DFT results

amorphous In-Zn mixed oxide with a molar In-to-Zn ratio of 1:2, O atom (neighbours Zn at 2.01 Å (which has 4 O), Zn at 2.03 Å (5 O), In at 2.05 Å (4 O), In at 2.25 Å (4 O); 2.44 Å from the defect) at an O vacancy (charge 0; the missing O was bonded to 4 In; nearest metals In at 1.7 Å, In at 1.8 Å, In at 2.5 Å, Zn at 2.9 Å and In at 2.9 Å)
functional: r²SCAN with a full core hole
remark: such values missed their lab check; a learned potential made the glass; includes a lasting rearrangement of the glass
shift in the O K-edge absorption threshold with respect to the same atom without the defect: -0.37 eV
O K-edge XAS centroid shift vs. the same atom in the defect-free structure: -0.06 eV